reaction WF$_{6}$(g) + 3/2 SiH$_{2}$Cl$_{2}$(g) → W(s) + 3/2 SiF$_{4}$(g) + 3 HCl(g)
functional: r2SCAN+rVV10//rev-vdW-DF2
remark: this method missed its lab check, putting depositions too far uphill
electronic energy of reaction: -2.88 eV
reaction Gibbs energy at 200 °C with all gaseous species at partial pressures of 1 bar: -4.05 eV
reaction Gibbs energy at 300 °C with all gaseous species at partial pressures of 1 bar: -4.28 eV
reaction Gibbs energy at 400 °C with all gaseous species at partial pressures of 1 bar: -4.52 eV

gas-phase reaction NbF4I → NbF4 + I
functional: PBE0-D3(BJ)
d(Nb-I) to the leaving ligand in the reactant: 2.620 Å
total Mayer-Wiberg bond order to the leaving ligand: 1.16
compliance-based force constant of the bond that breaks: 166 N/m
q$_{Bader}$(leaving ligand) in the reactant: -0.35 e
D$_{e}$ to unrelaxed fragments: 324 kJ mol⁻¹

electron-impact ion-pair formation from gas-phase CH$_{2}$F$_{2}$ giving CHF$_{2}$⁺ and H⁻
functional: PBE0-D3(BJ)//ωB97X-D3(BJ)
remark: not checked against measurements
thermochemical threshold at 0 K: 12.32 eV

CaPtGe2 (Immm), r2SCAN structure, axes a < b < c
functional: PBEsol
ballistic conductance per unit area across the (111) plane: 0.399 ×10¹⁵ S/m²

Si(111):H with one H per top Si, etch step (*Si)Si(OH)3 + HF(g) → *SiH + SiF(OH)3(g) (HF breaking the last Si-Si back bond; once the site has reacted with 2 H2O), surface area of 1.15 nm² per cell
functional: transition-state theory on HSE06-D3(BJ)//r2SCAN+rVV10
remark: r2SCAN+rVV10 missed its lab check on barriers
log10 of the rate per empty site in s⁻¹ for gas-phase reactant at 1 Torr crossing the barrier at 25 °C: -19.1
log10 of the rate per empty site in s⁻¹ for gas-phase reactant at 1 Torr crossing the barrier at 250 °C: -9.9
log10 of the rate per empty site in s⁻¹ for gas-phase reactant at 1 Torr crossing the barrier at 600 °C: -5.0
log10 k (k in s⁻¹) at 25 °C, starting from the adsorbed state: -16.8
log10 k (k in s⁻¹) at 250 °C, starting from the adsorbed state: -4.4
log10 k (k in s⁻¹) at 600 °C, starting from the adsorbed state: 2.3

NiSi (Pmmn), a < b setting
functional: r²SCAN
remark: not checked against measurements
Ni-s fraction of the projected DOS at the Fermi energy: 2 %
Ni p contribution to the projected density of states at the Fermi level: 4 %
Ni-d fraction of the projected DOS at the Fermi energy: 52 %
Si-s fraction of the projected DOS at the Fermi energy: 10 %
Si p contribution to the projected density of states at the Fermi level: 31 %
Si-d fraction of the projected DOS at the Fermi energy: 1 %

amorphous Mo65P35, melt-quenched
functional: r2SCAN on PBEsol geometries
remark: a learned potential made the glass
density of states at the Fermi energy N(E$_{F}$): 0.63 states/(eV atom)

a shorted capacitor of polar (Pca21) ZrO2 (111) between Ru(0001) electrodes, 6 cation planes thick, hcp Ru strained to fit the film, abrupt single-domain model, polarization counted from cubic fluorite, polarized from bottom to top, with one O vacancy in the outermost layer at the bottom interface, one per 46 Å², neutral cell, planes counted from the interface that the polarization points away from
functional: r2SCAN+rVV10
remark: not checked against measurements
DOS at the Fermi level in cation layer 1: 0.11 per eV per cation
DOS at the Fermi level in cation layer 2: 0.0059 per eV per cation
DOS at the Fermi level in cation layer 3: 0.00031 per eV per cation
DOS at the Fermi level in cation layer 4: 0.00035 per eV per cation
DOS at the Fermi level in cation layer 5: 0.0059 per eV per cation
DOS at the Fermi level in cation layer 6: 0.12 per eV per cation

molybdenite (MoS$_{2}$) (P6$_{3}$/mmc), C atom occupying a S lattice site
functional: r2SCAN+rVV10 with HSE06 band edges
remark: such peaks were too low in GaN
photoluminescence peak energy for radiative recombination of a conduction-band electron with the defect in charge state 0: 0.67 eV

amorphous In-Ga-Zn oxide (In:Ga:Zn = 3:1:2), In atom (bonded to 5 O at 2.12 to 2.18 Å), defect-free, quenched sample 7
functional: LAK on r2SCAN geometries
remark: such values missed their lab check, which had only other elements; a learned potential made the glass
¹¹⁵In nuclear quadrupole coupling constant (C_Q): 170 MHz

Cu(111) (clean surface), Cl atom (bonded to Si; one of 2 alike) of intact adsorbed SiCl2, adsorption density 1.14 nm⁻²
functional: PBEsol ΔSCF on r2SCAN+rVV10 geometries
remark: its lab check passed, but had no case like this; at best metastable, as a reacted form is lower
Fermi-referenced Cl 2p3/2 XPS binding energy calibrated to a single measured peak: 198.85 eV

an isolated pair of neutral H and Ar atoms, lowest electronic state found, relative to the separate atoms
functional: scalar-relativistic Hartree-Fock
remark: not checked against measurements
V(r = 0.6 Å): 40.54 eV
V(r = 0.7 Å): 24.21 eV
V(r = 0.8 Å): 15.16 eV
V(r = 0.9 Å): 10.15 eV
V(r = 1 Å): 7.374 eV
V(r = 1.1 Å): 5.689 eV

the reaction CHCC* → CH* + C2* on Si-terminated NbSi2(10-12)
functional: harmonic transition-state theory on rev-vdW-DF2
remark: this method missed its lab check on barriers
lg(k$_{rev}$/s⁻¹) at 300 °C, site-normalised, unit coverages: 4.6

wurtzite Al0.67Sc0.33N with Zn on 8.33% of the cation sites and Si on 8.33% of the cation sites, stress-free, one quasi-random Al24Sc16Si4Zn4N48 cell
functional: r2SCAN+rVV10
remark: the same calculation in HSE06 missed its lab check
calculated E$_{g}$ (counting any defect levels): 2.8 eV

Al-substituting Sn at the [001] symmetric tilt Σ5 (310) grain boundary in CsCl-type RuAl, 0.84 nm² per solute atom
functional: r²SCAN
remark: not checked against measurements
solute-induced change in the work of separation per solute atom in the Rice-Wang model, lowest-energy site on either fracture surface (negative = embrittling): -1.06 eV
ΔW$_{sep}$ (solute at its lowest-energy fracture-surface site): -0.20 J/m^2
energy to transfer the solute from a substitutional site in bulk RuAl to its most stable site on either fracture surface: -1.11 eV

alpha-quartz SiO2 (P3221), interstitial O, charge +1, spin 1/2, about C1 symmetry, nucleus: O with 2 Si at 1.58 to 1.64 Å, 3.34 Å from the atom with the most spin
functional: r2SCAN on HSE06 geometries
remark: in a test radical the isotropic part was over 25% off the all-electron value
isotropic hyperfine parameter a for ¹⁷O: -2.28 MHz
anisotropic ¹⁷O hyperfine coupling constant b (A∥ = a + 2b): -4.28 MHz

amorphous mixed oxide of indium, gallium and zinc in the atomic proportions 5:1:6, Zn atom (neighbours O at 1.93, 1.96, 2.02 and 2.07 Å; nearest metal In at 2.86 Å; 4.72 Å from the defect) at an O vacancy holding one H (charge 0; as H on metal; the missing O was bonded to 2 In and 2 Zn; nearest metals In at 1.8 Å, In at 2.0 Å, In at 2.5 Å, Zn at 2.5 Å and Zn at 2.8 Å)
functional: LAK on r2SCAN geometries
remark: a learned potential made the glass; it may ionize in a larger cell; this form is never the stable one in HSE06
s-channel spin population in the atom's projector augmented-wave sphere: 0.003 electrons
p-orbital spin population in the atom's PAW sphere: 0.002 electrons
d-orbital spin population in the atom's PAW sphere: 0.002 electrons

amorphous mixed oxide of indium, gallium and zinc in the atomic proportions 4:2:3, O atom (bonded to 2 In and 1 Ga; to 1 In and 2 Ga without the defect; 3.43 Å from the defect) at interstitial H (charge +1; as a hydroxyl; nearest metals In at 2.7 Å, Ga at 2.7 Å, In at 2.8 Å, In at 2.8 Å and Ga at 3.2 Å)
functional: r²SCAN
remark: such values missed their lab check; a learned potential made the glass; the sign means little, as η is near 1
electric quadrupole coupling constant C_Q of the O-17 nucleus: -2.35 MHz
quadrupole asymmetry parameter η: 0.91

hexagonal WC, DFT-r2SCAN optimised crystal structure
functional: r2SCAN + spin-orbit coupling + Boltzmann transport with a constant mean free path
remark: not checked against measurements
transverse ordinary magnetoresistance Δρ/ρ$_{0}$ (three-axis mean, B × mean free path = 100 T·nm): 0.73 %
transverse ordinary magnetoresistance Δρ/ρ$_{0}$ (three-axis mean, B × mean free path = 1000 T·nm): 45 %
longitudinal orbital magnetoresistance Δρ/ρ at Bℓ = 100 T nm, averaged over three axes: 0.075 %
longitudinal orbital magnetoresistance Δρ/ρ at Bℓ = 1000 T nm, averaged over three axes: 1.8 %

an adatom of Au on free-standing monolayer PdSe2 (pentagonal)
functional: HSE06
remark: depends on the cell's size; not checked against measurements
binding energy of the free neutral atom to the sheet (positive if bound): 1.01 eV

gas-phase reaction Al(EtCp)Cl2 → Al(CH3)Cl2 + cyclo[C(CH2)CHCHCHCH]
functional: ωB97M(2)//PBE0-D3(BJ)
remark: the same calculation in ωB97M-V missed its lab check on main-group barriers; a bond opens before this saddle, over an unknown barrier
enthalpy of activation at 298 K for a single step: 218.3 kJ mol⁻¹

wurtzite CoO(0001) with 5.7 bridging OH per nm² (a model of cobalt's native oxide), reaction C6H6N* + H2O → aniline + OH* at a full inhibitor layer of aniline (bound by aniline + OH* → C6H6N* + H2O; 3.6 per nm²), 1.40 nm² cell
functional: r2SCAN+rVV10
d$_{TS}$(H–N) of the bond formed in the reaction: 1.22 Å
d$_{TS}$(O–Co) of the bond formed in the reaction: 1.96 Å
O–H separation at the saddle point for the bond that breaks: 1.27 Å
shorter of the two scissile nitrogen–cobalt bond distances at the transition state: 2.02 Å
nitrogen–cobalt distance in the transition state for the longer of the two such bonds broken in the reaction: 3.43 Å
lower limit of the transition-state imaginary frequency: 503 cm^-1

cubic CdTe, T = 300 K, BTE-RTA
functional: HSE06 (partly with r2SCAN force constants) + Boltzmann transport (3- and 4-phonon and isotope scattering)
Λ$_{ph}$ at 10% cumulative κ$_{ph}$: 11 nm
Λ$_{ph}$ at 50% cumulative κ$_{ph}$: 180 nm
Λ$_{ph}$ at 90% cumulative κ$_{ph}$: 1400 nm

wurtzite AlN with Zn on 4.17% of the cation sites and V on 2.08% of the cation sites, stress-free, one quasi-random Al45Zn2VN48 cell
functional: LDA
ε$_{11}$^S (static, ⊥ c): 8.64
clamped static relative permittivity along the c axis: 10.41

F on O's site in amorphous InGaZnO4 of low density (5.24 g/cm³), at an O site originally bonded to Zn at 1.99 Å, Zn at 2.00 Å, In at 2.05 Å, In at 2.16 Å, Fermi level at the conduction band minimum, against ½F2 and ½O2
functional: r²SCAN
remark: a learned potential made the glass; not checked against measurements; one site in one model
formation energy in charge state +1: -0.71 eV

amorphous In2O3, O atom (bonded to 4 In at 2.14 to 2.23 Å) (the lower in coupling of 2 such), defect-free, quenched sample 3
functional: HSE06 on r2SCAN geometries
remark: such values missed their lab check; a learned potential made the glass
electric quadrupole coupling constant C_Q of the O-17 nucleus: -1.88 MHz

wurtzite AlN (P6$_{3}$mc), Ce atom occupying an Al lattice site, defect charge of +1
functional: PBEsol (partly with r2SCAN force constants) + T-matrix
remark: not checked against measurements; the defect's scattering is probably a little low; a weak resonance can come from the cell's size
frequency of resonant phonon scattering: 2.4 THz

gas-phase ion-pair formation e⁻ + HfF(NMe2)2 → HfF(NMe2)⁺ + NMe2⁻ + e⁻
functional: B2GP-PLYP-D3(BJ)//ωB97X-D3(BJ)
remark: not checked against measurements
thermochemical threshold at 0 K: 9.86 eV

gaseous MoHCp2I
functional: ωB97X-D3(BJ)
molecular dipole moment: 5.73 D

reaction H$_{2}$* + F* → HF* + H* on Mo(110) precovered with 7.1 F per nm², in-plane cell area 1.12 nm²
functional: optB88-vdW//rev-vdW-DF2
remark: the same calculation in rev-vdW-DF2 missed its lab check on clean surfaces' barriers; the layer rearranges into a higher form than its reference, and a lower one may exist; the clean surface's value is doubtful
difference in gas-referenced transition-state energy between the covered and clean surfaces (covered − clean): 0.62 eV

the gas-phase reaction SnHBr3 → SnHBr2 + Br
functional: ωB97M(2)//PBE0-D3(BJ)
DH_298 (bond dissociation enthalpy): 312.3 kJ mol⁻¹

HCl adsorbed on Cl-precovered Rh(111) with 7.0 Cl atoms per nm², in-plane cell area 1.01 nm²
functional: rev-vdW-DF2
remark: this method missed its lab check on clean surfaces; it binds differently on the clean surface
shift in adsorption energy vs. the clean surface (positive if weaker): 0.09 eV